DFT results

Formula & Symmetry & Method & K_0 [GPa] \\
\hline
Nb3C2 & No. 127 & PBEsol & 278 \\
LaPdIn3 & No. 107 & MACE-MPA-0 (machine-learned potential) & 63 \\
B2Al2NAsP2 & No. 5 & PET-OMat-S (machine-learned potential) & 128 \\
ScPtPd2 & No. 123 & PBEsol & 188 \\